orthorhombic strontium zirconium trioxide (Pnma, No. 62), interstitial Zr / HSE06 (remark: further charges may be stable) / charge-state transition level (4+/2+) referenced to the VBM 4.20 eV / charge-state transition level (4+/2+) under the CBM 1.11 eV / charge-state transition level (2+/+) referenced to the VBM 4.53 eV / charge-state transition level (2+/+) under the CBM 0.79 eV / charge-state transition level (+/0) referenced to the VBM 5.29 eV / charge-state transition level (+/0) under the CBM 0.02 eV
zinc telluride (P63mc, No. 186), Te on the Zn site, site 2b at 1/3 2/3 0.75, in the growth that favours it most / r2SCAN+rVV10 with HSE06 band edges (remark: further charges may be stable) / formation energy for E_F in the middle of the band gap 1.79 eV